Calculated properties

Within B2GP-PLYP-D3(BJ)//ωB97X-D3(BJ), the gas-phase dissociation Al(OH)3 → Al(OH)2 + OH (remark: not checked against measurements) is found to have a bond dissociation energy (BDE) at 0 K of 5.49 eV.

the gas-phase dissociation MoCl(OEt) → Mo(OEt) + Cl was studied in ωB97M-V//ωB97X-D3(BJ) (remark: not checked against measurements), where its bond dissociation energy (BDE) at 0 K equals 4.37 eV.

the MoHF + F channel of gas-phase MoHF$_2$ dissociation was studied in r2SCAN-D4//ωB97X-D3(BJ) (remark: not checked against measurements), where its bond dissociation energy (BDE) at 0 K equals 5.36 eV.

the gas-phase dissociation InCl2(OtBu) → InCl2 + OtBu was studied in PBE0-D3(BJ)//ωB97X-D3(BJ) (remark: not checked against measurements), where its bond dissociation energy (BDE) at 0 K equals 2.84 eV.